DFT (r2SCAN) run on Y2Mo3O12 [P-421m] finished: static dielectric constant = 8.2
DFT (r2SCAN) run on KB21H18 [#5] finished: static dielectric constant = 4.7
r2SCAN and PBEsol+U run on Zn4MnSe4S [#44] finished: static dielectric constant = 9.9
PBEsol+U run on CrVO4-type vanadium(III) phosphate [#63] finished: static dielectric constant = 9.0
DFT (r2SCAN) run on LaAuOSe [#67] finished: static dielectric constant = 18.1
DFT (r2SCAN) run on CsK2Ho(PO4)2 [P-3m1] finished: static dielectric constant = 8.4
r2SCAN and r2SCAN+rVV10 run on Sr5N2S2 [#12] finished: static dielectric constant = 15.1
DFT (r2SCAN) run on laurionite-type lead hydroxyiodide finished: static dielectric constant = 25.2
r2SCAN+U and HSE06 run on RbCr3O8 [#12] finished: static dielectric constant = 7.0
DFT (r2SCAN) run on Zn5SeS4 [#119] finished: static dielectric constant = 8.7
r2SCAN and r2SCAN+rVV10 run on Ba2AlGeP [#11] finished: static dielectric constant = 23.4
DFT (r2SCAN) run on K2CdAu4S4 [Ibam] finished: static dielectric constant = 9.3
DFT (r2SCAN) run on HfZr3O8 [I-42m] finished: static dielectric constant = 63.6
r2SCAN+U run on CoBO3 [#167] finished: static dielectric constant = 8.0
DFT (r2SCAN) run on α-Ca(BH4)2 [Fddd] (remark: has imaginary modes) finished: static dielectric constant = 5.6
r2SCAN and r2SCAN+rVV10 run on Ca6Se5S [#12] finished: static dielectric constant = 10.8